DFT results

| Compound | Method | Remark | Result |
|---|---|---|---|
| amorphous Ge35Sb15Se50 | r2SCAN+rVV10 | a learned potential made the glass | density 4.965 g/cm³; Young's modulus 27.1 GPa; mean coordination 2.89; mean bond length 2.534 Å; formation energy -0.117 eV/atom |
| a-Ga$_{15}$Ge$_{40}$As$_{5}$S$_{40}$ (at.%) | a learned potential | - | density 3.940 g/cm³; number density 42.31 atoms/nm³; mean coordination 3.281 |
| amorphous Hf30Nb27Ti23La20 oxide | r2SCAN+rVV10 | a learned potential made the glass | density 6.156 g/cm³; Young's modulus 89.5 GPa; mean coordination of the cations 6.27; mean bond length 2.137 Å; formation energy -3.41 eV/atom |
| a-(B$_{2}$O$_{3}$)$_{0.352}$(ZnO)$_{0.31}$(SiO$_{2}$)$_{0.282}$(Al$_{2}$O$_{3}$)$_{0.056}$ | r2SCAN+rVV10 | a learned potential made the glass | density 2.658 g/cm³; Young's modulus 40.9 GPa; mean coordination of the cations 3.57; mean bond length 1.622 Å; formation energy -2.49 eV/atom |
| amorphous Ge26S50Te24 | r2SCAN+rVV10 | a learned potential made the glass | density 3.588 g/cm³; Young's modulus 16.5 GPa; mean coordination 2.53; mean bond length 2.345 Å; formation energy -0.182 eV/atom |
| a-(Ta$_{2}$O$_{5}$)$_{0.241}$(Bi$_{2}$O$_{3}$)$_{0.177}$(TiO$_{2}$)$_{0.355}$(ZrO$_{2}$)$_{0.227}$ | r2SCAN+rVV10 | a learned potential made the glass | density 7.095 g/cm³; Young's modulus 99.8 GPa; mean coordination of the cations 5.93; mean bond length 2.093 Å; formation energy -2.87 eV/atom |
| a-Ge$_{25}$Te$_{60}$S$_{15}$ (at.%) | r2SCAN+rVV10 | a learned potential made the glass | density 4.960 g/cm³; Young's modulus 19.8 GPa; mean coordination 2.56; mean bond length 2.582 Å; formation energy -0.0118 eV/atom |
| a-As$_{19}$Sb$_{36}$P$_{15}$Te$_{30}$ (at.%) | r2SCAN+rVV10 | a learned potential made the glass | density 5.503 g/cm³; Young's modulus 26.2 GPa; mean coordination 2.81; mean bond length 2.707 Å; formation energy 0.0839 eV/atom |
| a-(HfO$_{2}$)$_{0.5}$(TiO$_{2}$)$_{0.42}$(ZrO$_{2}$)$_{0.08}$ | r2SCAN+rVV10 | a learned potential made the glass | density 6.893 g/cm³; Young's modulus 126 GPa; mean coordination of the cations 6.13; mean bond length 2.045 Å; formation energy -3.54 eV/atom |
| amorphous La50Nb50 oxide | r2SCAN+rVV10 | a learned potential made the glass | density 5.486 g/cm³; Young's modulus 72.9 GPa; mean coordination of the cations 6.54; mean bond length 2.274 Å; formation energy -3.35 eV/atom |
| a-(Nb$_{2}$O$_{5}$)$_{0.5}$(La$_{2}$O$_{3}$)$_{0.27}$(Al$_{2}$O$_{3}$)$_{0.23}$ | r2SCAN+rVV10 | a learned potential made the glass | density 4.902 g/cm³; Young's modulus 84.7 GPa; mean coordination of the cations 5.88; mean bond length 2.126 Å; formation energy -3.19 eV/atom |
| a-La$_{0.4}$Si$_{0.35}$Ta$_{0.25}$O$_{0.963}$N$_{0.642}$ | a learned potential | - | density 5.938 g/cm³; number density 68.98 atoms/nm³; mean coordination of the cations 5.644 |
| amorphous Al40Ta40Ti20 oxide | r2SCAN+rVV10 | a learned potential made the glass | density 5.601 g/cm³; Young's modulus 115 GPa; mean coordination of the cations 5.18; mean bond length 1.905 Å; formation energy -3.13 eV/atom |
| a-Si$_{0.82}$Al$_{0.18}$O$_{0.488}$N$_{0.948}$ | r2SCAN+rVV10 | a learned potential made the glass | density 2.925 g/cm³; Young's modulus 197 GPa; mean coordination of the cations 4.04; mean bond length 1.736 Å; formation energy -1.67 eV/atom |
| amorphous Cu$_{55}$Au$_{20}$La$_{20}$P$_{5}$ alloy (at.%) | r2SCAN | a learned potential made the glass | density 9.355 g/cm³; mean coordination 11.1; mean bond length 2.878 Å; formation energy -0.344 eV/atom |
| a-Ge$_{32}$As$_{14}$Sb$_{14}$S$_{40}$ (at.%) | a learned potential | - | density 4.046 g/cm³; number density 38.31 atoms/nm³; mean coordination 2.938 |
| a-(SiO$_{2}$)$_{0.65}$(B$_{2}$O$_{3}$)$_{0.117}$(Y$_{2}$O$_{3}$)$_{0.11}$(ZrO$_{2}$)$_{0.123}$ | r2SCAN+rVV10 | a learned potential made the glass | density 3.154 g/cm³; Young's modulus 71.1 GPa; mean coordination of the cations 4.47; mean bond length 1.835 Å; formation energy -3.11 eV/atom |
| a-(TiO$_{2}$)$_{0.695}$(Bi$_{2}$O$_{3}$)$_{0.198}$(ZrO$_{2}$)$_{0.108}$ | r2SCAN+rVV10 | a learned potential made the glass | density 6.044 g/cm³; Young's modulus 94.0 GPa; mean coordination of the cations 5.85; mean bond length 2.105 Å; formation energy -2.77 eV/atom |
| a-(SiO$_{2}$)$_{0.603}$(TiO$_{2}$)$_{0.279}$(La$_{2}$O$_{3}$)$_{0.117}$ | r2SCAN+rVV10 | a learned potential made the glass | density 3.654 g/cm³; Young's modulus 77.8 GPa; mean coordination of the cations 5.03; mean bond length 1.984 Å; formation energy -3.23 eV/atom |
| a-(SiO$_{2}$)$_{0.667}$(B$_{2}$O$_{3}$)$_{0.247}$(P$_{2}$O$_{5}$)$_{0.087}$ | r2SCAN+rVV10 | a learned potential made the glass | density 2.164 g/cm³; Young's modulus 46.4 GPa; mean coordination of the cations 3.67; mean bond length 1.532 Å; formation energy -2.71 eV/atom |
| amorphous Zn72W15Si13 oxide | r2SCAN+rVV10 | a learned potential made the glass | density 5.664 g/cm³; Young's modulus 81.1 GPa; mean coordination of the cations 4.43; mean bond length 1.921 Å; formation energy -1.98 eV/atom |
| amorphous Co$_{38}$Fe$_{38}$B$_{24}$ alloy (at.%) | r2SCAN | a learned potential made the glass | density 7.745 g/cm³; mean coordination 12.2; mean bond length 2.419 Å; formation energy -0.0114 eV/atom |
| amorphous Zr50Hf30La20 oxide | r2SCAN+rVV10 | a learned potential made the glass | density 6.841 g/cm³; Young's modulus 115 GPa; mean coordination of the cations 6.54; mean bond length 2.204 Å; formation energy -3.71 eV/atom |
| a-(ZnO)$_{0.54}$(GeO$_{2}$)$_{0.21}$(WO$_{3}$)$_{0.2}$(SnO$_{2}$)$_{0.05}$ | r2SCAN+rVV10 | a learned potential made the glass | density 5.530 g/cm³; Young's modulus 66.1 GPa; mean coordination of the cations 4.51; mean bond length 1.912 Å; formation energy -1.83 eV/atom |